DFT results

Crystal	Space group	Case	Functional	Remark	Result
TiNbNiAl5	P2, #3	-	HSE	-	density of states within about 0.2 eV of the Fermi energy 0.440 states/eV per atom
Ti3W	Immm, #71	-	TPSS	doubtful: it includes the strain energy of another functional's geometry	ΔEf 0.03 eV per atom
Fe6Co	R-3m, #166	-	MACE-MPA-0 (machine-learned potential)	-	atomic volume 11.8 Å3/atom
Tl3TeO3F3	R3	-	mBJ	-	electron effective mass m* 0.77 m0
Ni2CrSe4	P-42m, #111	-	rev-vdW-DF2	-	density of states within about 0.2 eV of the Fermi energy 1.094 states/eV per atom
Ag2Sn3	P63/mmc, #194	-	PET-OMAD-S (machine-learned potential)	without LO-TO splitting	top zone-centre optical mode 165 cm-1
Sn4TiS4Se6	P3m1, #156	-	r²SCAN+D3(BJ)	-	atomic volume 24.2 Å3/atom
CrMoRu6	P-6m2, #187	+3% [11-20] uniaxial strain	LDA	-	density of states within about 0.2 eV of the Fermi energy 1.047 states/eV per atom; energy relative to the unstrained structure 15.64 meV/atom; uniaxial tensile stress (negative in compression) 12.03 GPa
MgCu2F12	P-4m2, #115	at 0.5 GPa	r²SCAN+D3(BJ)	doubtful	electron effective mass m* 0.82 m0
C11H20N2O3	P1, #1	-	HSE06+D3(BJ)	-	calculated direct gap Eg,dir 6.380 eV
LaYAl2O6	Imm2, #44	at 9 GPa	r²SCAN	-	calculated direct gap Eg,dir 4.655 eV
CaAuZn	Pnma	-	HSE	-	atomic volume 21.8 Å3/atom
ordered Ga0.25Al0.75P	Pmm2, #25	-1.5% (100) biaxial strain	SevenNet-0+D3(BJ) (machine-learned potential)	-	atomic volume 19.9 Å3/atom
divanadium nitride	P42/mnm, #136	-	HSE	-	minimum optical phonon frequency ω_min at the Γ point (imaginary modes negative) -134.6 cm-1
Zn2CdBe4STe6	Cm, #8	-	GGA-PBEsol	-	atomic volume 23.8 Å3/atom
Fe5CoPd2Ni2	P4/mmm, #123	-1% (001) biaxial strain	HSE	doubtful: it relaxed to a cell whose proportions differ from the given one's by over 8%	atomic volume 12.9 Å3/atom